r²SCAN+rVV10 gives the orthorhombic NaErTi2O6(210) surface in Pmn21, orthorhombic a surface energy of 1.4 J/m2.